Calculated properties

Formula & Symmetry & Case & Theory & Result \\
\hline
Cd$_4$Te$_3$Se & R3m & F$_{\mathrm{Se}}$ & r2SCAN+rVV10 with HSE06 band edges & (1+/1−) level relative to the valence band maximum 1.05 eV; (1+/1−) level's depth below the conduction band minimum 0.14 eV \\
Co2TiSi & Fm-3m & (111) surface, ending in Ti over Co and, on the other side, ending in Co over Si & r2SCAN & average surface energy 2.75 J/m^2; half the trace of the mean surface stress tensor (tensile positive) 4.0 N/m \\
SrZn$_2$O$_3$ & Immm & H$_{\mathrm{i}}$, in the growth that favours it most & r2SCAN with HSE06 band edges & formation energy in the +1 charge state with the Fermi level at the valence band maximum -1.06 eV; formation energy in the -1 charge state with the Fermi level at the valence band maximum 4.57 eV \\
(11$\bar{1}$) V$_5$Te$_8$ surface & C2/m & 2 Te termination above V$_2$Te$_2$ & r2SCAN+rVV10 & vacuum work function 5.1 eV \\
(110) SrCu$_2$O$_3$ surface & Cmmm & half a layer of Sr termination above O & r2SCAN & surface energy γ 1.3 J/m^2 \\
(101) Gd$_2$NiO$_4$ surface & I4/mmm & O termination above Gd, from the bulk band edges & HSE06 & electron affinity 1.7 eV \\
(Gd$_{0.25}$La$_{0.75}$)$_2$Sn$_2$O$_7$ & Fd$\bar{3}$m & random solid solution & r2SCAN & formation enthalpy -2.8 eV/atom \\
3R-MoSeS & R3m & F$_{\mathrm{Se}}$ & DD-RSH-CAM & (1+/0) level relative to the valence band maximum 0.55 eV; (1+/0) level's depth below the conduction band minimum 0.79 eV; (0/1−) level relative to the valence band maximum 1.29 eV; (0/1−) level's depth below the conduction band minimum 0.05 eV \\
(110) Al$_4$C$_2$SeS surface & I$\bar{4}$ & Al termination above CS, from the bulk band edges & r2SCAN & electron affinity 3.8 eV \\
HfZrO$_4$ & Pc & Ga$_{\mathrm{Hf}}$-Ti$_{\mathrm{Hf}}$, an ordered alloy & HSE06 & total magnetic moment in charge state 0 1 μ_B; total magnetic moment in charge state -1 0 μ_B; total magnetic moment in charge state -2 1 μ_B; total magnetic moment in charge state -3 2 μ_B \\
(20$\bar{1}$) Sc$_5$Se$_8$ surface & C2/m & half a layer of Sc termination above 3 Se & r2SCAN+rVV10 & shift of the outer Sc atoms toward the vacuum, relative to the slab midplane -0.38 Å \\
urusovite (CuAlO(AsO$_4$)) & - & (10$\bar{2}$) surface, O termination above O & r2SCAN & shift of the outer O atoms toward the vacuum, relative to the slab midplane 0.24 Å \\